DFT results

Within r2SCAN, an O atom (bonded to 1 In, 1 Ga and 1 Zn; 2.56 Å from the defect) at an O vacancy holding one H (charge -1; as H on metal; the missing O was bonded to 1 In, 2 Ga and 1 Zn; nearest metals Zn at 1.6 Å, In at 2.0 Å, Ga at 2.3 Å, In at 3.2 Å and Ga at 3.4 Å) in low-density non-crystalline InGaZnO4 (mass density 5.24 g/cm³) (remark: not checked against measurements; a learned potential made the glass; it may ionize in a larger cell; metals trap two of the electrons, and in HSE06 such forms are almost never as stable as charge +1; without the cell's charged background, about 0.2 eV higher per unit of positive charge; with the core hole its sign may differ) is found to have an initial-state O 1s binding-energy shift (relative to its element's mean in the defect-free film) of -0.07 eV and an initial-state O 1s binding-energy shift (relative to the same atom without the defect) of 0.45 eV.